DFT results

Q: What does r²SCAN give for RuCo2NiAl4 (P4/mmm) (+1.2% biaxial strain in the (100) plane)?
A: The net magnetic moment is 0.11 μB per atom.

Q: What does PBEsol give for K$_{2}$NiPbO$_{4}$ (P2/m) (AFM, alternating (100) planes)?
A: The net magnetic moment is 0.00 μB per atom.

Q: What does rev-vdW-DF2 give for 2H-VS2 (P63/mmc) (+2.4% shear strain between [1-100] and [0001])?
A: The net magnetic moment is 0.25 μB per atom.

Task: estimate the TASK result for Mg$_{2}$Mn$_{2}$S$_{3}$Se (Cm) (+2% uniaxial strain parallel to [001]).
Answer: net magnetic moment 0.00 μB per atom

Task: estimate the TASK result for CsErS$_{2}$ (P6$_{3}$/mmc) (remark: not the ground state).
Answer: net magnetic moment 0.75 μB per atom

Q: What does PBEsol give for Fe$_{5}$PdNi$_{6}$ (Cmmm) (-4.5% uniaxial deformation along [100], cell otherwise fixed)?
A: The net magnetic moment is 1.39 μB per atom.

Task: estimate the MS-B86bl result for Ti2PtAl3 (P63/mmc) (+2% biaxial strain in the (0001) plane) (remark: doubtful).
Answer: net magnetic moment 0.42 μB per atom

Task: estimate the PBEsol result for MnLuLi2Se4 (P2/m).
Answer: net magnetic moment 0.50 μB per atom

Task: estimate the WC result for FeRh2Ga (P4/mmm).
Answer: net magnetic moment 1.04 μB per atom

Q: What does MS-B86bl give for W$_{3}$Cr$_{3}$C$_{2}$N$_{4}$ (P3m1)?
A: The net magnetic moment is 0.62 μB per atom.

Q: What does PBEsol give for CeGa (Cmcm)?
A: The net magnetic moment is 0.45 μB per atom.

Task: estimate the r²SCAN result for Co$_{2}$CuAl$_{4}$ (C2/m).
Answer: net magnetic moment 0.32 μB per atom

Q: What does PBEsol give for LuCrO$_{4}$ (I4$_{1}$/amd) (AFM, alternating (001) planes)?
A: The net magnetic moment is 0.00 μB per atom.

Q: What does PBEsol give for Y$_{2}$Co$_{4}$Si$_{3}$P (P4mm) (+1% uniaxial strain parallel to [110])?
A: The net magnetic moment is 0.08 μB per atom.

Q: What does BEEF-vdW give for Mn$_{3}$Se$_{4}$ (Fd-3m)?
A: The net magnetic moment is 0.44 μB per atom.

Task: estimate the WC result for cubic Heusler Ni$_{2}$MnGa.
Answer: net magnetic moment 0.99 μB per atom
In the lab, Ni2MnGa (Fm-3m) shows a saturation moment per atom of 1 μB (bulk samples).

Q: What does r²SCAN give for Fe$_{2}$Ga$_{2}$O$_{5}$ (P-3m1) (AFM, alternating (11-20) planes)?
A: The net magnetic moment is 0.00 μB per atom.

Q: What does LDA give for Co4IrAl5 (P4/mmm) (remark: doubtful)?
A: The net magnetic moment is 0.00 μB per atom.

Q: What does PBEsol give for CuZn$_{2}$P$_{2}$O$_{8}$ (P-1) (under biaxial strain of -1.2% in the (100) plane)?
A: The net magnetic moment is 0.08 μB per atom.

Q: What does r2SCAN+rVV10 give for C$_{12}$H$_{20}$CoN$_{2}$O$_{12}$ (C2/m) (at 1.5 gigapascals)?
A: The net magnetic moment is 0.06 μB per atom.

Task: estimate the PBEsol+U result for SmMn2Ga2 (I4/mmm) (remark: not the ground state).
Answer: net magnetic moment 2.20 μB per atom

Q: What does HSE06 give for Nb2MnPd9 (P4/mmm)?
A: The net magnetic moment is 0.44 μB per atom.

Task: estimate the r²SCAN result for Mn$_{5}$FePt$_{2}$Ni$_{8}$ (P-1) (under biaxial strain of -3% in the (001) plane, other dimensions fixed).
Answer: net magnetic moment 1.75 μB per atom

Q: What does LDA give for UFeGa$_{5}$ (P4/mmm)?
A: The net magnetic moment is 0.00 μB per atom.

Q: What does r²SCAN give for ZrNi2Cd3 (P6/mmm) (on the lattice of ZrNi2Zn3)?
A: The net magnetic moment is 0.00 μB per atom.

Q: What does TPSS give for SrMoFeP$_{2}$ (I-4m2)?
A: The net magnetic moment is 0.48 μB per atom.

Task: estimate the MS-PBEl result for Sc$_{4}$ZrFe$_{5}$ (P4/mmm).
Answer: net magnetic moment 0.62 μB per atom

Task: estimate the r²SCAN result for half-Heusler ErNiBi (F-43m).
Answer: net magnetic moment 0.99 μB per atom

Task: estimate the PBEsol+SOC result for Ag$_{2}$FeCuP$_{2}$O$_{8}$ (P-4).
Answer: net magnetic moment 0.32 μB per atom

Task: estimate the PBEsol result for Zr$_{4}$CrCN$_{4}$ (I4mm) (remark: doubtful).
Answer: net magnetic moment 0.29 μB per atom

Q: What does HSE06 give for TaMnCu$_{6}$ (P4/mmm) (constrained to the TaMnNi$_{6}$ lattice)?
A: The net magnetic moment is 0.39 μB per atom.

Q: What does BEEF-vdW give for Ru3Al2Co7 (P3m1)?
A: The net magnetic moment is 0.61 μB per atom.